Compound, System, Theory, Remark, Atoms-in-molecules (AIM) charge on Si in the ground state [e], Bader charge of Si with the core hole (hole charge included) [e]
amorphous Si3N4 with 4.3 NH2 and 4.3 NH per nm², "surface Si atom (bonded to 3 N, and to C of the adsorbate; 0.9 Å below the adsorbate-free surface's top heavy atom) beside reacted C2H4 (inserted into a surface Si-N bond), coverage 0.86 per nm²", r2SCAN on r2SCAN+rVV10 geometries, "one small patch, and a learned potential made the glass; the surface is metastable, as it has a lower form; other products may be lower", 3.00, 2.69